Ti2SnC MAX phase | DFT (PBEsol) | ratio of the largest to the smallest principal resistivity 2.28 | intrinsic (phonon-limited) resistivity along the easy transport direction at 300 K 10.78 uOhm cm | ρ(300 K) for 8 nm × 8 nm wire 20.7 uOhm cm | τ_Drude(300 K) 18.1 fs | Drude plasma frequency ω_p from PBEsol 4.52 eV | ρ_ph(77 K) from Ziman's resistivity formula 1.30 uOhm cm